We ran LAK ΔSCF on r2SCAN geometries on a random atom in amorphous oxide with a metal composition of In:Ga:Zn = 1:2:1 (non-defective) (remark: not checked against measurements; a learned potential made the glass) and found that its site-averaged O 1s CLS in 1 In + 2 Ga + 1 Zn coordination (3 sites, site BE minus mean O BE in the defect-free film) is 0.55 eV, its site-averaged O 1s CLS in 1 In + 1 Ga + 1 Zn coordination (3 sites, site BE minus mean O BE in the defect-free film) is -0.18 eV, its mean Zn 2p core-level binding-energy shift over 8 sites (relative to the Zn mean in the defect-free film) is -0.06 eV, its ΔBE(Zn 2p) relative to the Zn mean in the defect-free film (min of 8 sites) is -0.42 eV, its Zn 2p BE shift vs. the defect-free film's Zn mean (highest of 8 sites) is 0.22 eV and its site-to-site variation (1σ) in the Zn 2p core-level shift across 8 sites is 0.22 eV. When an O atom (neighbours Ga at 1.83 Å (which has 4 O), In at 2.24 Å (6 O), In at 2.24 Å (6 O)) in amorphous In-Ga-Zn oxide (In:Ga:Zn = 2:2:1) (defect-free, quenched sample 2) is calculated with LAK ΔSCF on r2SCAN geometries (remark: not checked against measurements; a learned potential made the glass), the ΔE_B(O 1s) with respect to the pristine-film O average is 0.03 eV.